First-principles data

At the LDA level, the indium aluminum nitride In2AlN3 [Cm] shows a theoretical largest eigenvalue gap in the neighborhood of the Fermi level of 0.576 eV and a theoretical energy gap between occupied and unoccupied states of 0.576 eV.

At the GGA-PBEsol level, a neutral He_i center in intermetallic PdIn [P6/mmm] (36-atom cell) shows a density of states within about 0.4 eV of the Fermi energy of 0.385 states/eV per atom.

At the PET-OMat-S (machine-learned potential) level, the (110) surface of intermetallic YScCu [I4mm] (11.7 Å film) shows a γ_surf of 0.88 J m⁻².

According to rVV10, the (001) surface of Zr2Si [I4/mmm] (7.6 Å film) (remark: doubtful: it includes the strain energy of another functional's geometry) has a γ_surf of 1.96 J m⁻².

At the GGA-PBEsol level, Hf12TeS3 [P1] shows an enthalpy of formation of -0.66 eV per atom.

At the GGA-PBEsol level, an I_Te center in palladium tin telluride Pd6SnTe2 [P-62m] (1 in 6) shows a density of states within about 0.4 eV of the Fermi energy of 0.421 states/eV per atom.

According to GGA-PBEsol, the strontium calcium sulfide Sr4CaS5 [I4/mmm] has an enthalpy of formation of -2.20 eV per atom.

According to HISS, the (110) surface of intermetallic ScRuIn [I4mm] (9.5 Å film) has a theoretical band gap of 0.00 eV.

According to GGA-PBEsol, the (010) surface of CsHgFCl2 [P21/m] (4.5 Å film) (remark: doubtful: the cells may differ in a second way, such as a distortion that only some of them made, so their differences needn't come from the stated change) has a γ_surf of 0.11 J m⁻².

At the LDA level, Zr7As4 [P-1] shows a density of states within about 0.4 eV of the Fermi energy of 0.717 states/eV per atom.

At the LDA level, Lu substituting for Ti in TiCr2 [Fd-3m] (1 in 8) shows a density of states within about 0.4 eV of the Fermi energy of 0.810 states/eV per atom.

According to r2SCAN+SOC, Cd substituting for Mo in Mo3Te4 [R-3] (1 in 12) (remark: doubtful: it includes the strain energy of another functional's geometry) has a ΔE_sub of 1.50 eV.